Calculated properties

InGaZnO4 in a low-density amorphous state at 5.24 g/cm³, Zn atom (bonded to 4 O; 2.49 Å from the defect) at interstitial H (charge -1; as a hydroxyl; nearest metals Zn at 2.5 Å, Ga at 2.7 Å, In at 2.9 Å, Ga at 3.3 Å and Ga at 3.6 Å); DFT-r2SCAN (remark: not checked against measurements; a learned potential made the glass; metals trap two of the electrons, and in HSE06 such forms are almost never as stable as charge +1; includes a lasting rearrangement of the glass; without the cell's charged background, about 0.2 eV higher per unit of positive charge; with the core hole its sign may differ); initial-state contribution to the Zn 1s binding energy shift from the average over Zn atoms in the defect-free film -0.34 eV; change in the atom's initial-state Zn 1s binding energy on introducing the defect -0.09 eV
amorphous mixed oxide of indium, gallium and zinc in the atomic proportions 2:1:2, Zn atom (bonded to 4 O; 3.15 Å from the defect) at an O vacancy holding two H (charge +2; as one H on metal and a hydroxyl; the missing O was bonded to 2 In, 1 Ga and 1 Zn; nearest metals Zn at 1.9 Å, In at 2.2 Å, Ga at 2.4 Å, In at 2.6 Å and Zn at 3.2 Å); DFT-r2SCAN (remark: not checked against measurements; a learned potential made the glass; without the cell's charged background, about 0.2 eV higher per unit of positive charge; with the core hole its sign may differ); initial-state contribution to the Zn 1s binding energy shift from the average over Zn atoms in the defect-free film 0.23 eV; change in the atom's initial-state Zn 1s binding energy on introducing the defect 0.33 eV
amorphous mixed oxide of indium, gallium and zinc in the atomic proportions 1:3:6, Zn atom (bonded to 4 O; 3.71 Å from the defect) at interstitial H (charge -1; as H on metal; nearest metals Ga at 1.6 Å, Zn at 2.1 Å, In at 2.7 Å, Zn at 3.2 Å and Ga at 3.3 Å); DFT-r2SCAN (remark: not checked against measurements; a learned potential made the glass; usually not the lowest form at this charge; includes a lasting rearrangement of the glass; without the cell's charged background, about 0.2 eV higher per unit of positive charge; with the core hole its sign may differ); initial-state contribution to the Zn 1s binding energy shift from the average over Zn atoms in the defect-free film -0.23 eV; change in the atom's initial-state Zn 1s binding energy on introducing the defect -0.03 eV
amorphous In-Ga-Zn oxide (In:Ga:Zn = 5:1:6), Zn atom (bonded to 4 O; 3.81 Å from the defect) at an O vacancy (charge 0; the missing O was bonded to 2 In and 2 Zn; nearest metals Zn at 2.1 Å, In at 2.3 Å, Zn at 2.3 Å, In at 2.5 Å and Zn at 2.9 Å); DFT-r2SCAN (remark: not checked against measurements; a learned potential made the glass; it may ionize in a larger cell; with the core hole its sign may differ); initial-state contribution to the Zn 1s binding energy shift from the average over Zn atoms in the defect-free film -0.02 eV; change in the atom's initial-state Zn 1s binding energy on introducing the defect 0.17 eV
a-In-Zn-O (cation ratio In:Zn = 1:2), Zn atom (bonded to 4 O; 3.52 Å from the defect) at an O vacancy holding one H (charge +1; as H on metal; the missing O was bonded to 2 In and 2 Zn; nearest metals Zn at 2.0 Å, Zn at 2.1 Å, In at 2.1 Å, In at 2.4 Å and Zn at 3.4 Å); DFT-r2SCAN (remark: not checked against measurements; a learned potential made the glass; without the cell's charged background, about 0.2 eV higher per unit of positive charge; with the core hole its sign may differ); initial-state contribution to the Zn 1s binding energy shift from the average over Zn atoms in the defect-free film -0.05 eV; change in the atom's initial-state Zn 1s binding energy on introducing the defect 0.08 eV
amorphous mixed oxide of indium, gallium and zinc in the atomic proportions 3:1:2, Zn atom (bonded to 4 O; to 5 O without the defect; 3.85 Å from the defect) at an O vacancy holding two H (charge 0; as two H on metals; the missing O was bonded to 2 In, 1 Ga and 1 Zn; nearest metals In at 2.1 Å, In at 2.1 Å, Ga at 2.3 Å, Zn at 2.8 Å and Ga at 3.3 Å); DFT-r2SCAN (remark: not checked against measurements; a learned potential made the glass; includes a lasting rearrangement of the glass; with the core hole its sign may differ); initial-state contribution to the Zn 1s binding energy shift from the average over Zn atoms in the defect-free film -0.18 eV; change in the atom's initial-state Zn 1s binding energy on introducing the defect -0.30 eV
a-Ga-Zn-O (cation ratio Ga:Zn = 2:1), Zn atom (bonded to 5 O; 2.91 Å from the defect) at an O vacancy holding two H (charge +2; as one H on metal and a hydroxyl; the missing O was bonded to 3 Ga; nearest metals Ga at 1.6 Å, Ga at 2.0 Å, Ga at 2.3 Å, Zn at 3.1 Å and Ga at 3.2 Å); DFT-r2SCAN (remark: not checked against measurements; a learned potential made the glass; without the cell's charged background, about 0.2 eV higher per unit of positive charge; with the core hole its sign may differ); initial-state contribution to the Zn 1s binding energy shift from the average over Zn atoms in the defect-free film -0.12 eV; change in the atom's initial-state Zn 1s binding energy on introducing the defect 0.04 eV
amorphous mixed oxide of indium, gallium and zinc in the atomic proportions 2:2:1, Zn atom (neighbours O at 1.92, 1.98, 2.01 and 2.49 Å; H at 1.68 Å; nearest metal Ga at 2.87 Å; 1.68 Å from the defect) at interstitial H (charge -1; as H on metal; nearest metals Zn at 1.7 Å, Ga at 1.7 Å, Ga at 3.1 Å, Ga at 3.4 Å and Zn at 3.5 Å); DFT-r2SCAN (remark: not checked against measurements; a learned potential made the glass; usually not the lowest form at this charge; without the cell's charged background, about 0.2 eV higher per unit of positive charge; with the core hole its sign may differ); initial-state contribution to the Zn 1s binding energy shift from the average over Zn atoms in the defect-free film 0.16 eV; change in the atom's initial-state Zn 1s binding energy on introducing the defect 0.50 eV
amorphous mixed oxide of indium, gallium and zinc in the atomic proportions 1:1:2, Zn atom (bonded to 4 O; 2.53 Å from the defect) at interstitial H (charge -1; as a hydroxyl; nearest metals Ga at 2.3 Å, Zn at 2.4 Å, Zn at 2.5 Å, Zn at 2.5 Å and In at 3.1 Å); DFT-r2SCAN (remark: not checked against measurements; a learned potential made the glass; it may ionize in a larger cell; metals trap two of the electrons, and in HSE06 such forms are almost never as stable as charge +1; without the cell's charged background, about 0.2 eV higher per unit of positive charge; with the core hole its sign may differ); initial-state contribution to the Zn 1s binding energy shift from the average over Zn atoms in the defect-free film 0.93 eV; change in the atom's initial-state Zn 1s binding energy on introducing the defect 0.37 eV
amorphous In-Ga-Zn oxide (In:Ga:Zn = 10:1:1), Zn atom (neighbours O at 1.91, 1.92, 2.01 and 2.04 Å; nearest metal In at 3.06 Å), defect-free, quenched sample 4; DFT-r2SCAN (remark: not checked against measurements; a learned potential made the glass); initial-state contribution to the Zn 1s binding energy shift from the average over Zn atoms in the defect-free film 0.00 eV
a-In-Zn-O (cation ratio In:Zn = 1:5), Zn atom (bonded to 4 O; 2.60 Å from the defect) at an O vacancy (charge +2; the missing O was bonded to 4 Zn; nearest metals Zn at 1.9 Å, Zn at 2.3 Å, Zn at 2.3 Å, Zn at 2.6 Å and Zn at 3.1 Å); DFT-r2SCAN (remark: not checked against measurements; a learned potential made the glass; without the cell's charged background, about 0.2 eV higher per unit of positive charge; with the core hole its sign may differ); initial-state contribution to the Zn 1s binding energy shift from the average over Zn atoms in the defect-free film 0.13 eV; change in the atom's initial-state Zn 1s binding energy on introducing the defect 0.23 eV
a-In-Zn-O (cation ratio In:Zn = 2:1), Zn atom (bonded to 4 O; 3.06 Å from the defect) at interstitial H (charge -1; as H on metal; nearest metals In at 1.8 Å, In at 2.1 Å, In at 2.7 Å, Zn at 3.1 Å and Zn at 3.4 Å); DFT-r2SCAN (remark: not checked against measurements; a learned potential made the glass; usually not the lowest form at this charge; without the cell's charged background, about 0.2 eV higher per unit of positive charge; with the core hole its sign may differ); initial-state contribution to the Zn 1s binding energy shift from the average over Zn atoms in the defect-free film 0.34 eV; change in the atom's initial-state Zn 1s binding energy on introducing the defect 0.22 eV